With DFT (r2SCAN), we obtain for CaFeZn₂H₈ (P3̄, no. 147) a hole eff. mass (ab plane) of 6.2 m₀ and a hole effective mass along the c axis of 12 m₀.
With r2SCAN+U, we obtain for MnTi₂O₅ (C2/c, no. 15) a valence-band hole effective mass at an angle of 10° to the reciprocal axis a* of 2.3 m₀, a hole eff. mass (b direction) of 3.9 m₀ and a hole effective mass at 10 degrees from the crystallographic c direction of 4.2 m₀.
Calculations on Cu₃Mn(SeO₃)₄ (P1̄, no. 2) with r2SCAN+U yield a hole effective mass at 19 degrees from the crystallographic c direction of 2.1 m₀, a valence-band hole effective mass at an angle of 23° to the reciprocal axis a* of 7.1 m₀ and a hole effective mass at 13° from the b axis of 16 m₀.
With r2SCAN+U, we obtain for Ca2MoO4F (C2/m) a hole eff. mass (b direction) of 1.6 m₀ and a hole mass along the a-axis of 9.8 m₀.